## Ag3Zr2F14 (space group P-1)
r2SCAN and HSE06 results
position of the strongest infrared absorption band: 530 1/cm
IIR of the strongest band: 1059 km/mol
total intensity of the IR-active modes: 8078 km/mol
maximum polar-mode LO frequency ωLO: 663 1/cm

## LiC5H3O2N4·2H2O (space group P1)
r2SCAN+rVV10 and r2SCAN results
position of the strongest infrared absorption band: 3259 1/cm
IIR of the strongest band: 4617 km/mol
total intensity of the IR-active modes: 20226 km/mol
maximum polar-mode LO frequency ωLO: 3477 1/cm

## monoclinic potassium hexabromotellurate (space group P21/c)
r2SCAN+rVV10 and r2SCAN results
position of the strongest infrared absorption band: 184 1/cm
IIR of the strongest band: 288 km/mol
total intensity of the IR-active modes: 1165 km/mol
maximum polar-mode LO frequency ωLO: 223 1/cm

## Na4UO5 (space group I4/m)
DFT (r2SCAN) results
position of the strongest infrared absorption band: 544 1/cm
IIR of the strongest band: 2492 km/mol
total intensity of the IR-active modes: 5529 km/mol
maximum polar-mode LO frequency ωLO: 688 1/cm

## BaZrGeO5 (space group C2/c)
DFT (r2SCAN) results
position of the strongest infrared absorption band: 498 1/cm
IIR of the strongest band: 1664 km/mol
total intensity of the IR-active modes: 8141 km/mol
maximum polar-mode LO frequency ωLO: 795 1/cm

## In(IO3)2(OH)·H2O (space group P-1)
r2SCAN+rVV10 and r2SCAN results
position of the strongest infrared absorption band: 3074 1/cm
IIR of the strongest band: 2474 km/mol
total intensity of the IR-active modes: 10525 km/mol
maximum polar-mode LO frequency ωLO: 3755 1/cm

## CaYON (space group P4/mmm)
DFT (r2SCAN) results
position of the strongest infrared absorption band: 226 1/cm
IIR of the strongest band: 2876 km/mol
total intensity of the IR-active modes: 5555 km/mol
maximum polar-mode LO frequency ωLO: 571 1/cm

## alluaudite-like Na3In2(PO4)3
DFT (r2SCAN) results
position of the strongest infrared absorption band: 1012 1/cm
IIR of the strongest band: 1694 km/mol
total intensity of the IR-active modes: 12114 km/mol
maximum polar-mode LO frequency ωLO: 1174 1/cm